| compound | case | method | remark | result |
|---|---|---|---|---|
| gallium arsenide (GaAs) | nearest-neighbor Si(Ga)–Si(As) pair, C3v-symmetric defect, net charge 0 | RPBE at r²SCAN's lattice | - | d(Si–Si) at the defect (64-site cell, 1 k-point) 2.335 Å |
| Si0.5Ge0.5(100), with OH on each dimer's Si and H on its Ge, on alternate sides of the row | surface Si atom (bonded to Si and Ge, and to 2 O of the adsorbate; 1.3 Å below the adsorbate-free surface's top heavy atom) beside reacted H2O2 (split into O (on Si), OH (on Si) and H2O (with OH from the slab, with no bond to the surface)), coverage 0.82 per nm² | r²SCAN+rVV10 | one random arrangement of the alloy; other products may be lower | bond length d(Si-Si) 2.35 Å; silicon–germanium bond length 2.46 Å; d_min(Si_surf–O_ads) 1.64 Å; longest Si–O(ads) bond length 1.65 Å |
| silicon (Si) | Si(i), q = -1, C2v | RPBE at r²SCAN's lattice | - | length of the defect's shortest silicon–silicon bond in a supercell of 64 sites with one k-point 2.278 Å |
| bare C54-TiSi2(001) | surface Si atom (bonded to Si and 3 Ti, and to O and N of the adsorbate; 0.1 Å below the adsorbate-free surface's top heavy atom) beside reacted NO (split into N (on Si and Ti) and O (on Si and Ti)), coverage 0.64 per nm² | r²SCAN+rVV10 | the thin slab distorts; the surface is metastable, as it has a lower form; other products may be lower | bond length d(Si-Si) 2.44 Å; d_min(Si–Ti) 2.49 Å; longest Si-Ti bond distance 2.69 Å; silicon–oxygen bond distance to the adsorbate 1.73 Å; silicon–nitrogen bond distance to the adsorbate 1.73 Å |